First-principles data

formula, space group, system, theory, remark, result
the reaction Al(CH2CHCH2)I2* → AlI2* + CH2CHCH2* on Al/Co-terminated CoAl(110), -, -, rev-vdW-DF2, "this method puts whole depositions too far uphill; an adsorbate has partly split; close to its periodic image, so may depend on the cell's size; a bond is so stretched that an adsorbate may be little more than its pieces", reaction energy (each species adsorbed separately) -0.46 eV
non-crystalline Si₃N₄ with 4.3 surface NH₂ and 4.3 surface NH per square nanometer, -, "reaction N-H* + MoCl5 → N-MoCl4* + HCl at a full inhibitor layer of hexafluoroacetylacetone (enol) (bound by Hhfac + NH2* → C5HO2F6* + NH3; 1.7 per nm²), less one molecule per cell,, A = 1.16 nm², P = 10 Pa", transition-state theory on r2SCAN+rVV10, not checked against measurements; its edge-sharing tetrahedra may be unusually reactive; one patch of a glass that a learned potential made; the slab has a lower form; with estimated vibrations, Arrhenius activation energy of the reaction from the adsorbed state (400 °C) 1.16 eV; log10 of the prefactor of the reaction from the adsorbed state in s⁻¹ (400 °C) 13.2; log10 of the rate constant of the reaction from the adsorbed state in s⁻¹ (400 °C) 4.5; log10 of the reverse rate constant in s⁻¹ (400 °C) 10.1; log10 of the reaction probability per collision (400 °C) -4.1
adlayer of tmeda on Co(0001), -, "1.33 nm² cell, tmeda: tetramethylethylenediamine", r2SCAN+rVV10//rev-vdW-DF2, not checked against measurements, mean adsorption energy per adsorbate (negative if bound) (0.8 per nm²) -1.86 eV; mean adsorption energy per adsorbate (negative if bound) (1.5 per nm²) -1.58 eV; mean adsorption energy per adsorbate (negative if bound) (2.3 per nm²) -1.30 eV; mean adsorption energy per adsorbate (negative if bound) (3.0 per nm²) -1.10 eV
Ir, Fm-3m, Co on Ir's site, PBEsol on r2SCAN geometries, -, magnetic moment of Co 0.31 μB
scission of the germanium–oxygen bond in GeF₃-OSiH₃ (a molecular model for the oxide of SiGe) by H₃PO₄ in water, -, "explicit solvation by 3 further H2O, 1 mol dm⁻³ etchant, by an associative mechanism", PBE0-D3(BJ)/SMD//B3LYP-D4, this method missed its lab check, "Gibbs energy of the fifth transition state relative to the separated reactants (Ge-O breaks, 25 °C) 3.4 kJ/mol; Gibbs energy of the product complex relative to the separated reactants (25 °C) -19.3 kJ/mol"
diamond cubic Si, Fd-3m, "In on Si's site next to interstitial Fe, charge 0, spin 3/2, about C2v symmetry, nucleus: In with 4 Si at 2.51 to 2.62 Å and 1 Fe at 2.74 Å, part of the defect, 2.74 Å from the atom with the most spin", HSE06, the isotropic part lacks core polarization, isotropic ¹¹⁵In hyperfine coupling a -3.94 MHz; axial ¹¹⁵In hyperfine coupling b (A∥ = a + 2b) 13.7 MHz
β-ZrF₄(1̄11) slab, -, "reaction Zr* + F* + Sn(acac)2(g) → Zr(acac)* + SnF(acac)(g) at a top Zr atom (originally bonded to 6 F), periodic surface cell, 1.80 nm² in area", RPBE//r2SCAN+rVV10, not checked against measurements, reaction energy of the ligand's uptake -0.30 eV
tetragonal P4mm PbTiO₃(001) slab between two VN(001) contacts held at the same potential, -, "17 cation planes thick, ending in TiO2, rock-salt VN strained to fit the film, abrupt single-domain model", LDA on r2SCAN+rVV10 geometries, "the same calculation in HSE06 missed its lab check; the electrode is strained by up to 5.3%; sensitive to the k-mesh; carriers spilled into the film in r2SCAN+rVV10, so barriers and fields reflect a pinned band edge, not the interface", electron barrier (interface that the polarization points away from) 0.14 eV; electron barrier (interface that the polarization points toward) -0.35 eV; hole barrier (interface that the polarization points away from) 1.44 eV; hole barrier (interface that the polarization points toward) 1.93 eV
amorphous In-Zn oxide (In:Zn = 1:3), -, "O atom (neighbours Zn at 1.97 Å (which has 4 O), Zn at 2.07 Å (5 O), In at 2.17 Å (6 O), In at 2.24 Å (6 O); H at 2.12 Å; 2.12 Å from the defect) at interstitial H (charge 0; as H on metal; nearest metals Zn at 1.7 Å, Zn at 2.1 Å, Zn at 2.8 Å, Zn at 3.0 Å and Zn at 3.1 Å)", HSE06 on r2SCAN geometries, a learned potential made the glass; the structure isn't a minimum in HSE06; this form is never the stable one in HSE06, isotropic ¹⁷O hyperfine coupling -56.0 MHz; principal ¹⁷O hyperfine value (smallest in size) -36.0 MHz; principal ¹⁷O hyperfine value (middle in size) -37.0 MHz; principal ¹⁷O hyperfine value (largest in size) -95.0 MHz
the reaction AlHBr2* → AlBr2* + H* on W(110), -, -, harmonic transition-state theory on r2SCAN+rVV10//rev-vdW-DF2, the same calculation in rev-vdW-DF2 missed its lab check on barriers; a bond is so stretched that an adsorbate may be little more than its pieces, "log10 of the backward rate constant in s⁻¹ (300 °C, per site at unit coverages) 7.3"
gas-phase dissociation Ti(NEtMe)⁺ (rearranged) → Ti + NEtMe⁺ (rearranged), -, -, ωB97M-V//ωB97X-D3(BJ), not checked against measurements; a ground state's spin is unsure, dissociation energy at 0 K 2.29 eV
Sn(C₃H₄N₂)(OH)(H₂O)₂⁺ (aq), -, "distorted seesaw, singlet, ligand bound by 1 ring N, protonated at ring N; ligand, in any protonation state: pyrazole", ωB97M-V/SMD//B3LYP-D4 with no outer waters, -, intrinsic atomic orbital charge on Sn 1.11 e; intrinsic atomic orbital charge on the pyrazole ligand 0.24 e; mean intrinsic atomic orbital charge per water ligand 0.12 e; intrinsic atomic orbital charge on the hydroxide ligand -0.58 e; intrinsic atomic orbital charge on the most positive H 0.427 e
"HCl-modified β-Ga₂O₃(010) (5.8 HCl nm⁻² adsorbed, hydroxylated starting surface with terminal/bridging OH = 5.8/5.8 nm⁻²)", -, "removal of one surface atom as H2O(g), periodic surface cell, 1.37 nm² in area", HSE06//r2SCAN+rVV10, "not checked against measurements; a rebuilt layer, which a real surface needn't reach; an upper bound", "removal energy (at the easiest site found, with any ligands taken from the surface) 0.59 eV"
splitting of chemisorbed SiF₃N(CH₃)₂ into adsorbed SiF₂N(CH₃)₂ and a fluorine adatom on Si-terminated C54-type TiSi₂(111), -, -, r2SCAN+rVV10//rev-vdW-DF2, the same calculation in rev-vdW-DF2 missed its lab check; the saddle is mainly another motion than the bond's breaking, activation barrier from the adsorbed reactant 0.84 eV; energy of the transition state relative to the gas-phase reactant 0.29 eV
amorphous Al₂O₃ layer between (001)-oriented TiN electrodes with an additional 5.2 oxygen atoms per square nanometre, -, Ti atom (bonded to 2 O at 1.87 to 2.19 Å and 4 N at 2.05 to 2.21 Å; bonded to the added O; in the electrode's outer plane) at O on N's site (in the electrode's outer plane) in a stack, r2SCAN ΔSCF, "atoms' shifts narrowly missed their lab check; one small model of the interface; the stack has a lower, rebuilt form", core-level Ti 2p binding-energy shift (relative to the same atom without the defect) 0.01 eV
R-type MoSe₂/WSe₂ heterobilayer (MoSe₂ on top) with AbA CaC stacking, -, "notation starts at the bottom, capitals mark anions, common in-plane lattice imposed, charge added by symmetric dual gating, carriers thermalized at 300 K, structure kept fixed", r2SCAN+rVV10, not checked against measurements, electronic free energy relative to AbA BcB stacking with 3×10¹³ electrons per cm² 0.19 meV per unit cell